Within r2SCAN, CsLaS2 in R-3m (+0.8% biaxial strain in the (11-20) plane) is found to have a computed energy band gap of 2.82 eV. Ru4MoNb5 in P4/mmm was studied in SevenNet-l3i5 (machine-learned potential) (remark: without LO-TO splitting), where its maximum zone-center phonon frequency (no LO-TO splitting) equals 174 cm-1. Within mBEEF, PtCoFe in P63/mmc (under an applied pressure of 3 GPa) is found to have a net spin moment of 1.71 μB/atom. Within rVV10, C7H6ClNO2 in P-1 (under an applied pressure of 4.5 GPa) is found to have a harmonic mean of the directional hole effective masses of 2.572 m_e. SnGe in C2/m (-2.4% (010) biaxial strain) was studied in GFN1-xTB (tight binding), where its V/N equals 18.9 A^3/atom. AsOF in P21 (+0.5% (010) biaxial strain) was studied in rev-vdW-DF2, where its computed energy band gap equals 3.77 eV. Within HSE06, AlHg2LiSe4 in I-42m (remark: doubtful: it includes the strain energy of another functional's geometry) is found to have an enthalpy of formation of -0.77 eV per atom. VMnKF6 in P312 ((0001) biaxial strain, ε∥ = -3%, ε⊥ = 0) was studied in CHGNet 0.3.0 (machine-learned potential), where its strain energy equals 7.541 meV/atom and its average of the two in-plane principal stresses (tension taken as positive) equals -2.645 GPa.